First-principles data

AlMg2 (#194) by TM => enthalpy of formation 0.05 eV per atom
Zr2PtSi2 (Immm) by SevenNet-0 (machine-learned potential) => K_0 170 GPa
K2BaSnI6 (R3), +0.8% uniaxial strain along [11-20] by HSE06 => mean ε_trans -0.335 %
CdCu2Se2SiTe2 (#42) by PET-OMAD-S (machine-learned potential) => K_0 59 GPa
ordered Mg0.5Zn0.5SiP2 (#82) by r²SCAN => cell volume per atom 19.9 Å³ per atom
AuGeAs (R3m) by HSE06 => calculated band gap 1.07 eV
Al3AsBi3In (#38) by PET-OMat-S (machine-learned potential) (remark: without LO-TO splitting) => highest Γ-point phonon frequency 305 cm^-1
TaZr5 (#189) by PET-OMat-S (machine-learned potential) => enthalpy of formation 0.10 eV per atom
ClF3PdRb2 (#38) by WC => calculated band gap 1.64 eV
Al3InN6Sc2 (#164), -0.8% (0001) biaxial strain by SCAN0 => calculated minimum direct energy gap 4.218 eV, energy relative to the unstrained structure 2.593 meV per atom, half-trace of the in-plane stress tensor (compression negative) -5.041 GPa
GeN2OSi (#8), +0.5% (001) biaxial strain by r²SCAN => calculated minimum direct energy gap 4.413 eV
InSc2Zr (#123), +2% (001) biaxial strain by r2SCAN+D3(BJ)-ATM => cell volume per atom 23.1 Å³ per atom
Al2PSbO8 (Cmmm) by r2SCAN+rVV10 => calculated band gap 2.77 eV
Ba2BiO2SbTe3 (#8) by r²SCAN => effective mass of electrons 0.28 m_0
Cd3MnO4 (#47) by WC (remark: not the ground state) => density of electronic states g(E) within roughly 0.2 eV on either side of the Fermi level 0.150 states/eV per atom, degree of spin polarisation around E_F 85.11 %, max. atomic spin moment m_s 4.336 Bohr magnetons
NaLiSe (F-43m) by PET-OMAD-S+D3(BJ) (machine-learned potential) => enthalpy of formation -1.11 eV per atom
BiMoSb (#139), under an applied pressure of 4 GPa by r2SCAN-L (remark: doubtful) => density of electronic states g(E) within roughly 0.2 eV on either side of the Fermi level 0.568 states/eV per atom
ordered Ba0.5Sr0.5LaAu4 (#71) by PBEsol => enthalpy of formation -0.73 eV per atom
As2Ga3P (#119) by WC => calculated minimum direct energy gap 0.725 eV
As4Ga2InSb (#25) by r²SCAN => cell volume per atom 26.9 Å³ per atom
gurimite (Ba3O8V2), under an applied pressure of 12 GPa by r²SCAN => lowest zone-centre optic mode frequency (negative when imaginary) 61.53 cm^-1, average electronic part of the relative permittivity 3.957, isotropically averaged refractive index n(λ → ∞) 1.989, linear birefringence (e-ray index minus o-ray index) 0.015
AlN6Y5 (#65), same cell size and shape as Sc5AlN6 by PBEsol (remark: without LO-TO splitting) => highest Γ-point phonon frequency 723 cm^-1
Rb2AuCl (R-3m) by PBEsol => lowest zone-centre optic mode frequency (negative when imaginary) 52.40 cm^-1, average electronic part of the relative permittivity 3.135, isotropically averaged refractive index n(λ → ∞) 1.771, linear birefringence (e-ray index minus o-ray index) -0.072
ordered In0.25Ga0.75Te0.5S0.5 (#156), under an applied pressure of 6 GPa by PET-OMat-S+D3(BJ) (machine-learned potential) => cell volume per atom 23.1 Å³ per atom